r²SCAN predicts that Mg<sub>2</sub>CoIr<sub>5</sub>B<sub>2</sub> [P4/mbm] has a formation energy of -0.43 eV per atom.

r²SCAN gives TbRhSb [Pnma] a bulk modulus of 121 GPa.

r²SCAN predicts that GdCrTeO<sub>6</sub> [P-31c] has a calculated band gap of 2.81 eV.

r2SCAN+DMFT at 600 K with J = 1.2 eV and a fixed double counting gives Co<sub>3</sub>Ni<sub>2</sub> [R-3m] (j: 1.2, double counting: fixed, kelvin: 600) a magnetic ions' share of the states at the poorer edge of the gap by DMFT, taken as 0 if there is no gap or a wide band sets it of 0.00 %.

r2SCAN+rVV10 predicts that the (100) Ca<sub>4</sub>As<sub>2</sub>S surface [I-42d] has a semilocal electron affinity of 1.65 eV and a semilocal ionisation energy of 3.64 eV.

r2SCAN+rVV10 predicts that Y6CrGe2S14 [P1] has a density-of-states mass of the electrons of 2.36 mₑ, a density-of-states mass of the holes of 7.17 mₑ, an electrons' least distance to the next band, among the states near their edge of 0.14 eV, an electron mass in the lightest direction of 1.91 mₑ, an electron mass in the heaviest direction of 10.41 mₑ and a distance from the electrons' edge to the other spin's of 0.09 eV.

r²SCAN predicts that MgTeO<sub>4</sub> [P2/c] has a depth of the self-trapped hole's level of 1.85 eV and a hole self-trapping energy of 0.699 eV.

r²SCAN predicts that AcTiGe<sub>3</sub> [P6<sub>3</sub>/mmc] has a shear modulus of 66 GPa and a Young's modulus of 161 GPa.

band alignment (HSE06, as a correction to r2SCAN+rVV10) gives the (100) NaTbO<sub>2</sub> surface [I4<sub>1</sub>/amd] (remark: 4f levels left out) a limiting barrier from GaAs by HSE06 of 0.18 eV, a barrier for holes from GaAs by HSE06 at the most stable face of 0.18 eV and a barrier for electrons from GaAs by HSE06 at the most stable face of 4.02 eV.

r²SCAN predicts that the (032) surface of Ag2ZnSnS4 [Pc] (remark: perhaps lowered by a distortion) has a surface energy of 0.36 J/m².

r²SCAN predicts that Sc<sub>3</sub>TaN<sub>4</sub> [Cmmm] has a magnetic moment of 0.00 μB per atom.

r²SCAN gives V5Te8 [C2/m] a density of 6.42 g/cm³, an energy above competing phases of 18 meV/atom, a cohesive energy of 3.75 eV/atom and a states at Fermi level of 0.40 per eV per atom.

the study of a defect (r2SCAN, against HSE06's band edges) gives an interstitial P atom in Ca<sub>3</sub>SiO [Pnma] a defect's formation energy in mid-gap, under the growth that favours it of 2.09 eV and an interstitial's formation energy in mid-gap, from its element of -0.55 eV.

r²SCAN predicts that ZnHfN<sub>2</sub> [R-3m] (NM calculation) has a formation energy of -1.07 eV per atom.

PBEsol gives Sc<sub>8</sub>Ti<sub>9</sub>RhB<sub>36</sub> [R-3m] a volume of 9.0 Å³ per atom.

band alignment in G0W0 (on r2SCAN's bands) predicts that the (010) Ca<sub>4</sub>DyO(BO<sub>3</sub>)<sub>3</sub> surface [Cm] (atoms: as cut) (remark: from the mean of two faces 1.5 eV apart; 4f levels left out) has an ionisation energy by G0W0 of 8.24 eV and an electron affinity by G0W0 of 0.81 eV.

r2SCAN, against HSE06's band edges gives V on Ti's site in Ti3SnO8 [Immm] a defect's donor level, below the conduction-band bottom of 1.59 eV, a defect's acceptor level, above the valence-band top of 2.48 eV and a defect's deepest level, from the nearer band edge of 1.59 eV.

HSE06 gives Li<sub>2</sub>Se<sub>2</sub> [P-1] a formation energy of -0.99 eV per atom.

r2SCAN+rVV10 gives ScAgPo<sub>2</sub> [P-3m1] a calculated band gap of 0.32 eV.

r²SCAN gives Zn<sub>3</sub>Al<sub>2</sub>Se<sub>6</sub> [R3] an electron effective mass of 0.18 electron masses.

r²SCAN gives MnPd<sub>72</sub>Si<sub>23</sub> [P1] a volume of 14.5 Å³ per atom.

r²SCAN predicts that CuCd2GaSe4 [Pmn21] has a density of 5.57 g/cm³, an energy above competing phases of 18 meV/atom and a cohesive energy of 3.03 eV/atom.

r²SCAN predicts that Ba<sub>2</sub>GdMoO<sub>6</sub> [I4/m] has a density of 6.86 g/cm³, an energy above competing phases of -10 meV/atom and a cohesive energy of 6.10 eV/atom.

HSEsol predicts that Ag<sub>8</sub>GaAl<sub>7</sub>Te<sub>16</sub> [I-4] has a density of 5.52 g/cm³ and an energy above competing phases of 0 meV/atom.

BEEF-vdW, on RPBE's structures gives the (010) surface of Sc5Sb4Te [Immm] an adsorption energy of O by BEEF-vdW of -0.47 eV.

r²SCAN gives an interstitial H atom in Zr<sub>7</sub>N<sub>8</sub> [P-1] (remark: in a cell of 15 atoms) a binding energy of one added H atom of -0.43 eV and a volume that one added H atom takes up of 1.6 Å³.

r2SCAN+rVV10 gives the (311) LiMgPdGa surface [F-43m] (remark: perhaps lowered by a distortion) a surface energy of 0.99 J/m².

HSE06 predicts that Sn<sub>8</sub>Te<sub>7</sub>S [R3m] has a calculated band gap of 0.00 eV.

r²SCAN gives Fe<sub>6</sub>GaAl<sub>5</sub> [Cmmm] a formation energy of -0.23 eV per atom.

the study of a defect (r2SCAN+rVV10, along one configuration coordinate) predicts that P incorporated on the S sublattice in N<sub>3</sub>SO<sub>2</sub>F [Cc] has a defect's Huang-Rhys factor of 6.5 and a room-temperature width of the acceptor's emission band of 0.526 eV.

r²SCAN predicts that the (011) surface of La2Pd3Au4 [Fmmm] has a surface energy of 1.15 J/m².

HSE06 predicts that beta-Ca<sub>2</sub>SiO<sub>4</sub> [P2<sub>1</sub>/c] has a calculated band gap of 6.64 eV.